Simulation summary

Mo2Si (I4/mcm), neutral Mo vacancy, 24-atom cell by HISS -> N(E) within ~0.4 eV of E_F 0.439 states/eV per atom
Ta2Nb2TiC5 (R3m), Zr substituting for Nb (site 2 of 2), 1 in 8 by hybrid DFT (HSE06) -> N(E) within ~0.4 eV of E_F 0.261 states/eV per atom
AgCu3Ni2Sn2 (11-20) surface (R-3m), 6.4 Å film by PBEsol+DMFT -> maximum dynamically screened moment of a d shell in the paramagnetic state 0.095 Bohr magnetons, largest instantaneous d-shell magnetic moment 0.949 Bohr magnetons, quasiparticle mass enhancement 1/Z 1.271
Ca2HfO4 (100) surface (Pbam), 5.7 Å film by DFT (PBEsol) -> ionization energy 5.09 eV
TiW2 (110) surface (I4/mmm), 11.1 Å film by hybrid DFT (HSE06) -> N(E) within ~0.2 eV of E_F 0.643 states/eV per atom
La3SeO3 (R-3), N substitutional on O, 16.7% N by PBEsol+D3(BJ) -> total spin moment per cell 1 Bohr magnetons, maximum spin magnetic moment on a single atom 0.137 Bohr magnetons
LuAlNb2O8 (P1), Hf substitutional on Nb (6-fold site), 1 in 6 by hybrid DFT (HSE06) -> a 3.870 Å, length of lattice vector b 6.660 Å, cell parameter along the c axis 6.855 Å, average bond length at the dopant site (6 nearest neighbors) 2.096 Å, atomic volume change ΔΩ/Ω_0 1.210 %
Ag5Sn2 (P-1) by r2SCAN+SOC -> N(E) within ~0.4 eV of E_F 0.296 states/eV per atom
Ga2Al2N3P (Cmm2), Er substitutional on Al, 1 in 8 by DFT (PBEsol) -> total spin moment per cell 3 Bohr magnetons, maximum spin magnetic moment on a single atom 2.776 Bohr magnetons
Ag2HPO4 (P3112) by r2SCAN+rVV10 -> formation energy from the elements -1.38 eV per atom
In2Ga2AlAs5 (I-4m2), neutral Ga vacancy, 30-atom cell, from the pure elements by DFT (LDA) (remark: doubtful: it includes the strain energy of another functional's geometry) -> E_form 3.63 eV
V3Cu (010) surface (Cmmm), 9.7 Å film by DFT (LDA) -> work function 4.66 eV
TiMn2Sb (Fm-3m), (110) surface, 6.4 Å film by DFT (PBEsol) (remark: doubtful) -> N(E) within ~0.2 eV of E_F 0.840 states/eV per atom, degree of spin polarisation around E_F -40.17 %, maximum spin magnetic moment on a single atom 2.413 Bohr magnetons
Al3Ga3N5P (P1) by PET-OMat-S+D3(BJ) (machine-learned potential) -> average volume per atom 12.2 A^3/atom
Cs4AlGa3H8 (Cm) by MACE-MPA-0 (machine-learned potential) -> average volume per atom 23.6 A^3/atom
Sb2AsS2 (C2/m), sheet, 1 layer by DFT (LDA) -> calculated bandgap 0.94 eV
ZrCu6Ga6 (C2/m), neutral Cu-on-Ga antisite (site 3 of 3), 26-atom cell by DFT (r2SCAN) -> max. displacement of host atoms 0.140 Å
MgScCu2Ga2 (11-20) surface (P-3m1), 4.2 Å film by hybrid DFT (HSE06) -> work function 4.20 eV
Hf6CN5 (010) surface (Cmmm), 20.4 Å film by DFT (r2SCAN) -> N(E) within ~0.2 eV of E_F 0.249 states/eV per atom
ZrS3 (zirconium trisulphide) (P21/m), Pb substitutional on Zr, 1 in 8 by DD-r2SCANH -> calculated E_gap (HOMO-LUMO) 1.084 eV, total spin moment per cell 2 Bohr magnetons, maximum spin magnetic moment on a single atom 0.280 Bohr magnetons
Ta3W3Mo (R3m), neutral Mo vacancy, 28-atom cell, from the pure elements by DFT (PBEsol) -> E_form 4.91 eV
2H-tantalum(IV) sulfide, Sn substitutional on Ta, 1 in 8 by r2SCAN-L (remark: doubtful: it includes the strain energy of another functional's geometry) -> ΔE_sub 4.05 eV
Y3PtAl3Si2 (P-62m) by DFT (LDA) (remark: doubtful: it includes the strain energy of another functional's geometry) -> formation energy from the elements -0.95 eV per atom
CsRbTlSb (100) surface (Imm2), 6.9 Å film by DFT (PBEsol) -> mean NN distance 3.286 Å, vertical distance between the film's topmost and bottommost nuclei 6.655 Å, smallest interatomic separation 2.736 Å